According to PET-OMat-S (machine-learned potential), a neutral vacancy on the Ge sublattice (site 1 of 9) in monoclinic ordered Ge0.9Si0.1 (space group Cm, no. 8) (supercell of 30 atoms, under silicon-rich conditions) has a defect formation energy of 2.37 eV.
At the GGA-PBEsol level, a freestanding sheet of Sn2HfTe6 shows a mean distance to the nearest neighbour of 2.894 Å, a height between the outermost atoms of 3.573 Å, a lattice constant a of 3.836 Å, a lattice constant b of 21.87 Å and a mean distance from Te to its 3 nearest neighbours of 2.922 Å.
At the DFT-LDA level, Sb substituting for Se in hexagonal ordered W0.5Mo0.5SeTe (space group P-6m2, no. 187) (12.5% Sb-doped) shows a theoretical widest gap near the Fermi level of 0.544 eV and a theoretical gap between filled and empty levels of 0.000 eV.
At the optB86b-vdW level, the (001) surface of MoSi (space group P213) (7.3 Å film) shows a work function of 4.36 eV.
At the PET-OMat-S (machine-learned potential) level, Pb substituting for In (next to 1 As and 3 P) in trigonal AlIn2PAs2 (space group P3m1, no. 156) (1/8 substitution) shows a substitution energy of 1.17 eV.
According to GGA-PBEsol, the (110) tetragonal CdMg2O3 surface (space group I4/mmm, no. 139) (4.4 Å thick) has a mean distance to the nearest neighbour of 2.113 Å, a distance between the film's outermost nuclei of 2.457 Å and a shortest distance between two atoms of 2.061 Å.
At the GGA-PBE level, Zr substituting for Ti in L12 Pd3Ti (1/8 substitution) (remark: doubtful: it includes the strain energy of another functional's geometry) shows a substitution energy of -0.66 eV.
At the r2SCAN meta-GGA level, YSc3Si6N8O6 (space group Cm) (remark: doubtful: it includes the strain energy of another functional's geometry) shows an energy of mixing from Y2Si3N4O3 and Sc2Si3N4O3 in the P-421m structure of 0.298 meV/atom.
According to GGA-PBE, the (100) surface of LaRhSi3 (space group I4mm) (4.3 Å film) has a density of states within about 0.2 eV of the Fermi level of 0.667 states/eV per atom.
According to GGA-PBEsol, orthorhombic Si3GeSn2 (space group Imm2, no. 44) has a lattice constant a of 4.109 Å, a lattice constant b of 4.125 Å and a lattice constant c of 17.59 Å.
According to r2SCAN meta-GGA, Ag substituting for Mg (site 1 of 2) in Mg4ZnO5 (space group C2/m) (1 in 12) has a net spin moment of the cell of 1 μB and a largest spin moment on one atom of 0.421 μB.
According to r2SCAN meta-GGA, a neutral vacancy on the Ag sublattice in L12 AgCu3 (space group Pm-3m, no. 221) (32-atom simulation cell) has a density of states within about 0.4 eV of the Fermi level of 0.294 states/eV per atom.
At the optB88-vdW level, a freestanding sheet of monoclinic TaHfSe4 (space group C2/m, no. 12) (layer number N = 1) (remark: doubtful: it includes the strain energy of another functional's geometry) shows an energy of formation of -0.97 eV/atom.
At the DFT-LDA level, Cs2Hg2Sb2Se3S3 (space group Cm) shows a hole mass (harmonic mean over directions) of 0.514 m_e.
According to r2SCAN meta-GGA, a neutral vacancy on the Co sublattice (site 2 of 2) in orthorhombic NiCo3Si8 (space group Pmmm, no. 47) (24-atom supercell, referenced to the pure elements) has a defect formation energy of 2.55 eV.
According to GGA-PBE, a freestanding sheet of PtSeTe (remark: doubtful) has an electron affinity of 4.59 eV.